Crystal; System; Method; Remark; Result
gaseous Si(OH)2; name: dihydroxosilicon; ωB97M-V without VV10//ωB97X-D3(BJ); -; dipole moment 1.75 D
gaseous Ti(NMe2); -; PBE0-D3(BJ); -; "dipole moment 0.29 D; HOMO energy -4.44 eV; theoretical HOMO-LUMO gap 3.04 eV; zero-point energy 211.3 kJ/mol; standard entropy at 298 K 324 J/(mol K); harmonic wavenumber of the strongest infrared band 2961 cm-1"
gaseous Te(NH2); name: amidotellurium; ωB97M-V without VV10//ωB97X-D3(BJ); -; dipole moment 1.45 D
gaseous SnH2I; name: dihydridoiodotin; ωB97M-V without VV10//ωB97X-D3(BJ); -; dipole moment 1.81 D
gaseous Sr(dmae)2; dmae: 2-dimethylaminoethoxo; PBE0-D3(BJ); -; "dipole moment 3.90 D; HOMO energy -5.64 eV; theoretical HOMO-LUMO gap 4.76 eV; zero-point energy 751.6 kJ/mol; standard entropy at 298 K 551 J/(mol K); harmonic wavenumber of the strongest infrared band 2976 cm-1"
gaseous Fe(tmeda)(hfac)2; from the crystal with space group P21/c, 4 formula units per primitive cell; rev-vdW-DF2; -; "dipole moment 7.99 D; mean Fe-O bond length 2.013 Å; mean Fe-N bond length 2.267 Å"
isolated neutral P–Sb diatomic system; lowest electronic state found, positive when Sb carries the partial positive charge; scalar-relativistic r2SCAN; -; dipole moment (2.2 Å apart) 1.44 D
gaseous SiCpMe3; name: (cyclopentadienyl)trimethylsilane; ωB97M-V without VV10//ωB97X-D3(BJ); -; dipole moment 0.96 D
gaseous SiMe2(OMe); name: methoxodimethylsilicon; ωB97M-V without VV10//ωB97X-D3(BJ); -; dipole moment 1.01 D
gaseous CH4; -; PBE0-D3(BJ); -; "dipole moment 0.00 D; HOMO energy -10.98 eV; theoretical HOMO-LUMO gap 10.92 eV; zero-point energy 117.4 kJ/mol; standard entropy at 298 K 186 J/(mol K); harmonic wavenumber of the strongest infrared band 3167 cm-1"
isolated neutral Zn–Cs diatomic system; lowest electronic state found, positive when Cs carries the partial positive charge; scalar-relativistic r2SCAN; -; "dipole moment (2.2 Å apart) 7.19 D; dipole moment (2.4 Å apart) 7.41 D; dipole moment (2.6 Å apart) 7.74 D; dipole moment (2.8 Å apart) 8.14 D; dipole moment (3 Å apart) -0.43 D; dipole moment (3.25 Å apart) 0.34 D"
gaseous MePO3H2; name: methylphosphonic acid; ωB97M-V without VV10//ωB97X-D3(BJ); -; "dipole moment 1.55 D; mean static electronic polarizability 6.93 Å³"
an isolated pair of neutral Mg and Bi atoms; lowest electronic state found, positive if the Bi end is positive; scalar-relativistic r2SCAN; -; "dipole moment (0.25 Å apart) 0.30 D; dipole moment (0.3 Å apart) 1.73 D; dipole moment (0.35 Å apart) 2.70 D; dipole moment (0.4 Å apart) 1.68 D; dipole moment (0.45 Å apart) -0.62 D; dipole moment (0.5 Å apart) -1.29 D"
an isolated pair of neutral Mn and Tc atoms; lowest electronic state found, positive if the Tc end is positive; scalar-relativistic r2SCAN; -; "dipole moment (1.2 Å apart) -0.16 D; dipole moment (1.3 Å apart) -0.02 D; dipole moment (1.4 Å apart) 0.11 D; dipole moment (1.5 Å apart) 0.27 D; dipole moment (1.6 Å apart) 0.36 D; dipole moment (1.8 Å apart) 0.62 D"
isolated neutral F–Au diatomic system; lowest electronic state found, positive when Au carries the partial positive charge; scalar-relativistic r2SCAN; -; "dipole moment (1.2 Å apart) -1.14 D; dipole moment (1.3 Å apart) -0.20 D; dipole moment (1.4 Å apart) 0.64 D; dipole moment (1.5 Å apart) 1.40 D; dipole moment (1.6 Å apart) 2.06 D; dipole moment (1.8 Å apart) 3.17 D"
gaseous Ir(MeCp)(SiH3)2; -; ωB97X-D3(BJ); -; dipole moment 5.28 D
gaseous Co(C2H5)(CO)3; -; ωB97X-D3(BJ); -; dipole moment 2.38 D
gaseous MnBr(CO)4; name: bromotetracarbonylmanganese; ωB97M-V without VV10//ωB97X-D3(BJ); -; dipole moment 2.51 D
gaseous GaH2(OEt); -; PBE0-D3(BJ); -; "dipole moment 1.10 D; HOMO energy -7.87 eV; theoretical HOMO-LUMO gap 6.62 eV; zero-point energy 219.6 kJ/mol; standard entropy at 298 K 337 J/(mol K); harmonic wavenumber of the strongest infrared band 1145 cm-1"
gaseous IrCp(CNMe); name: (cyclopentadienyl)(methyl isocyanide)iridium; ωB97M-V without VV10//ωB97X-D3(BJ); a ground state's spin is unsure; dipole moment 3.26 D
gaseous Ir(SiH3)(CO)4; -; ωB97X-D3(BJ); -; dipole moment 1.43 D
gaseous Al(iPr-fmd)3; iPr-fmd: N,N'-diisopropylformamidinato; PBE0-D3(BJ); -; "dipole moment 0.07 D; HOMO energy -5.50 eV; theoretical HOMO-LUMO gap 5.30 eV; zero-point energy 1714.1 kJ/mol; standard entropy at 298 K 864 J/(mol K); harmonic wavenumber of the strongest infrared band 1666 cm-1"
isolated neutral Be–Ca diatomic system; lowest electronic state found, positive when Ca carries the partial positive charge; scalar-relativistic r2SCAN; -; "dipole moment (2.2 Å apart) 2.13 D; dipole moment (2.4 Å apart) 2.61 D; dipole moment (2.6 Å apart) 3.04 D; dipole moment (2.8 Å apart) 1.44 D"
gaseous [InMe2Et]2; -; PBE0-D3(BJ); -; "dipole moment 0.01 D; HOMO energy -6.72 eV; theoretical HOMO-LUMO gap 6.24 eV; zero-point energy 711.6 kJ/mol; standard entropy at 298 K 625 J/(mol K); harmonic wavenumber of the strongest infrared band 569 cm-1"
gaseous GaHI2; name: hydridodiiodogallium; ωB97M-V without VV10//ωB97X-D3(BJ); -; dipole moment 1.04 D
isolated neutral S–Pd diatomic system; lowest electronic state found, positive when Pd carries the partial positive charge; scalar-relativistic r2SCAN; -; dipole moment (2 Å apart) 2.58 D
gaseous Y(OH); name: hydroxoyttrium; ωB97M-V without VV10//ωB97X-D3(BJ); -; dipole moment 0.36 D
gaseous CuC10H21N2O, the monomer of Cu2(C10H21N2O)2 (C10H21N2O has SMILES CC(C)N=C([N-]C(C)C)OC(C)C); from the crystal with space group P21/c, 4 formula units per primitive cell, an ordered model of a disordered crystal; rev-vdW-DF2; -; dipole moment 1.20 D
gaseous Hf(OSi(CH3)(OSiH3)2)Cl3; -; ωB97X-D3(BJ); -; dipole moment 2.62 D
gaseous CH3C(CH2)CCH; -; PBE0-D3(BJ); -; "dipole moment 0.55 D; HOMO energy -7.01 eV; theoretical HOMO-LUMO gap 6.17 eV; zero-point energy 235.0 kJ/mol; standard entropy at 298 K 309 J/(mol K)"
gaseous YCp2(OEt); -; PBE0-D3(BJ); -; "dipole moment 0.02 D; HOMO energy -6.20 eV; theoretical HOMO-LUMO gap 5.00 eV; zero-point energy 621.8 kJ/mol; standard entropy at 298 K 523 J/(mol K); harmonic wavenumber of the strongest infrared band 1210 cm-1"
gaseous TaH(CH3O)4; -; ωB97X-D3(BJ); -; dipole moment 1.76 D